{"compound": "Ga₄AsP₃", "space_group": "P-43m", "method": "r²SCAN", "maximum longitudinal piezoelectric stress coefficient [C/m2]": 0.20, "largest longitudinal piezoelectric modulus d [pC/N]": 1.4, "largest shear component of the piezoelectric strain tensor [pC/N]": 2.4, "magnitude of the hydrostatic piezoelectric strain constant [pC/N]": 0.0, "effective g33 along the optimum direction [mV m/N]": 13.4, "largest squared electromechanical coupling coefficient for thickness vibration [%]": 0.2}
{"compound": "SrZr₄(AsO₄)₆", "space_group": "R-3", "system": "conduction-band electrons", "method": "HSE06+SOC", "Seebeck coefficient α for a doping density of 1e+18/cm³ at 300 K [μV K⁻¹]": -681, "Seebeck coefficient α for a doping density of 1e+19/cm³ at 300 K [μV K⁻¹]": -482, "Seebeck coefficient α for a doping density of 1e+20/cm³ at 300 K [μV K⁻¹]": -284, "Seebeck coefficient α for a doping density of 1e+21/cm³ at 300 K [μV K⁻¹]": -83}
{"compound": "BaGa₂Se₂S₂", "space_group": "Cccm", "method": "r2SCAN+rVV10 and r2SCAN", "vibrational frequency with the highest IR intensity [1/cm]": 287, "band strength A of the most intense IR absorption [km/mol]": 712, "IR intensity summed over all modes [km/mol]": 1763, "maximum polar LO phonon wavenumber [1/cm]": 366}
{"compound": "AgFe(SeO4)2", "space_group": "C2/m", "method": "r2SCAN+U and HSE06", "high-frequency dielectric constant ε∞": 3.46, "ionic contribution to the dielectric constant": 6.90, "refr. index": 1.86, "Δn": 0.063, "sub-bandgap reflectance": 0.091, "αel [Å³ per formula unit]": 17.7}
{"compound": "AcPaS₄", "space_group": "P4/mmm", "method": "r2SCAN+rVV10", "average on-site force constant of Ac [N/m]": 129, "average on-site force constant of Pa [N/m]": 157, "average on-site force constant of S [N/m]": 100}
{"compound": "HgZnTe2", "space_group": "Pmn21", "method": "r2SCAN+rVV10", "mercury phonon band centre [1/cm]": 60, "zinc phonon band centre [1/cm]": 135, "tellurium phonon band centre [1/cm]": 113}
{"compound": "LaPd2Sb2", "space_group": "P4/nmm", "method": "r²SCAN", "remark": "has imaginary modes; without LO-TO splitting", "highest phonon wavenumber at q = 0 (without LO–TO splitting) [1/cm]": 201}
{"compound": "SrZnBi₂", "space_group": "I4/mmm", "method": "PBEsol+SOC", "resistivity temperature coefficient α at 300 K [% per K]": 0.34, "ρ(77 K) [μΩ-cm]": 31, "resistivity of a 8 nm nanowire along the most favorable of the three axes at 300 K [μΩ-cm]": 160, "current-weighted average electron MFP ⟨ℓ⟩ at 300 K [nm]": 4.9, "Drude relaxation time at 300 K [fs]": 12, "κe (Wiedemann–Franz, 300 K) [W/mK]": 5.5}
{"compound": "RbLiSO4", "space_group": "P21/c", "method": "r²SCAN", "vibrational free energy at 50 K [meV per atom]": 83, "vibrational free energy at 100 K [meV per atom]": 80, "vibrational free energy at 200 K [meV per atom]": 67, "vibrational free energy at 298 K [meV per atom]": 47, "vibrational free energy at 600 K [meV per atom]": -46, "vibrational free energy at 1000 K [meV per atom]": -222}
{"compound": "selenium disulphide (SeS₂)", "space_group": "P1", "system": "p-type transport", "method": "r2SCAN+SOC", "Seebeck coefficient α for a doping density of 1e+18/cm³ at 300 K [μV K⁻¹]": 625, "Seebeck coefficient α for a doping density of 1e+19/cm³ at 300 K [μV K⁻¹]": 427, "Seebeck coefficient α for a doping density of 1e+20/cm³ at 300 K [μV K⁻¹]": 236, "Seebeck coefficient α for a doping density of 1e+21/cm³ at 300 K [μV K⁻¹]": 75}
{"compound": "aluminum orthotantalate (AlTaO₄)", "space_group": "C2/m", "system": "conduction-band electrons", "method": "HSE06+SOC", "Seebeck coefficient α for a doping density of 1e+18/cm³ at 300 K [μV K⁻¹]": -613, "Seebeck coefficient α for a doping density of 1e+19/cm³ at 300 K [μV K⁻¹]": -416, "Seebeck coefficient α for a doping density of 1e+20/cm³ at 300 K [μV K⁻¹]": -224, "Seebeck coefficient α for a doping density of 1e+21/cm³ at 300 K [μV K⁻¹]": -65}
{"compound": "erbium ruthenate pyrochlore", "method": "r²SCAN", "√⟨u²⟩ per Cartesian component for Er at 298 K [angstrom]": 0.072, "√⟨u²⟩ per Cartesian component for Ru at 298 K [angstrom]": 0.051, "√⟨u²⟩ per Cartesian component for O at 298 K [angstrom]": 0.071}
{"compound": "Mg₃MoN₄", "space_group": "C2/m", "method": "r²SCAN", "maximum polar LO phonon wavenumber [1/cm]": 916}
{"compound": "CsBaPS₄", "space_group": "Pnma", "method": "r2SCAN+rVV10", "E above hull [meV per atom]": 0.0, "cohesive energy [eV per atom]": 4.15, "mass density [g/cm^3]": 3.59}
{"compound": "B2 YIn", "method": "r²SCAN", "phonon cutoff energy [meV]": 23}
{"compound": "AgZnAsS3", "space_group": "Cc", "system": "at 300 K", "method": "r²SCAN", "lattice contribution to the thermal conductivity along a within one grain of size 100 nm [W/mK]": 0.63, "single-grain lattice thermal conductivity κl (b axis, 100 nm grain) [W/mK]": 0.47, "phonon thermal conductivity in the c direction inside one 100 nm grain [W/mK]": 0.52}